Computed values

CuAgZn (space group No. 44)
functional: DFT (r2SCAN)
σ_abs/V for a small spherical nanoparticle in water at λ = 400–700 nm: 35 μm²/μm³
σ_abs/V for a small spherical nanoparticle in water at λ = 700–1350 nm: 0.85 μm²/μm³

La2Pd4Sb3As (space group P-4m2), 121Sb Mössbauer spectrum
functional: DFT (r2SCAN)
average isomer shift relative to InSb: 1.20 mm/s

Bi5Al3Br12 (space group R-3c)
functional: hybrid DFT (HSE06)
calculated E_g: 2.19 eV

BaZn(CN2)2 (space group No. 61)
functional: r2SCAN + SOC
SOC-induced valence-band spin splitting: 0.00 meV
spin-splitting coefficient α_VB: 0.00 eV Å
conduction-band spin splitting: 0.00 meV
conduction-band spin-splitting coefficient α: 0.00 eV Å

AlIrCl6 (space group No. 5)
functional: r2SCAN+rVV10
density of states effective mass of holes: 3.3 m₀
N_V (300 K): 1.5e+20 cm^-3
energy separation ΔE to the next valence band: 0.16 eV

Ca2ZrTiAs4 (space group No. 10)
functional: DFT (r2SCAN)
elastic modulus c44: 62.9 GPa
elastic modulus c55: 62.2 GPa
elastic modulus c66: 49.9 GPa
elastic modulus c15: -20.7 GPa
elastic modulus c25: 20.9 GPa
elastic modulus c35: 0.1 GPa

Y4SbSe3 (space group No. 139)
functional: r2SCAN+rVV10
CIELAB lightness L*: 44
a* coordinate in CIELAB color space: 19
CIELAB b*: -11
CIE 1976 a,b chroma: 22

ZrNb2As (space group No. 63)
functional: DFT (r2SCAN)
σ_abs/V for a small spherical nanoparticle in water at λ = 400–700 nm: 12 μm²/μm³
σ_abs/V for a small spherical nanoparticle in water at λ = 700–1350 nm: 4.3 μm²/μm³

SrZnSn(PO4)2 (space group No. 2)
functional: DFT (r2SCAN)
electron density-of-states effective mass: 5.6 m₀
N_c at 300 K: 3.3e+20 cm^-3
splitting between the lowest and second-lowest conduction bands: 0.40 eV
hole eff. mass: 3.7 m₀
density of states effective mass of holes: 7.2 m₀
N_V (300 K): 4.9e+20 cm^-3

Ag8In2Ga (space group No. 12)
functional: DFT (r2SCAN)
unsigned quadrupole coupling constant (QCC) of Ga: 3.09 MHz
highest Ga NQR frequency: 1.56 MHz

In2CrSnBr6 (space group P-1), 119Sn Mössbauer spectrum
functional: r2SCAN+rVV10
tin isomer shift referenced to SnO2 or CaSnO3: 3.84 mm/s
Sn quadrupole splitting: 0.91 mm/s
V_zz(Sn): -9.92 ×10²¹ V/m²
asymmetry parameter of the electric field gradient at Sn: 0.83

Ni3AuN (space group No. 65)
functional: DFT (r2SCAN)
real part of the dielectric constant at a wavelength of 633 nm: 0.11
imaginary part of the relative permittivity at 633 nm: 14